tetragonal CdHfN2 (I-42d, No. 122) (on the lattice of ZnHfN2) was studied in r2SCAN meta-GGA, where its mean nearest-neighbor separation equals 2.024 Å and its average nearest-neighbor distance at the 4-coordinate Cd site equals 2.140 Å.